When the (1 1 1̄) InRh₂La₂ surface (C2/c, monoclinic) is calculated with r2SCAN, the work function is 3.14 eV.
When CdCu₂SiTe₂S₂ (C2, monoclinic) is calculated with r2SCAN, the volume is 23.2 Å³ per atom.